Formula; Space group; System; Functional; Remark; Formation energy [eV]
EuAg4In8; C2/m, monoclinic; neutral In vacancy (VIn) (site 3 of 4), 26-atom cell, from the pure elements; HSE06 hybrid DFT; doubtful: it includes the strain energy of another functional's geometry; 0.0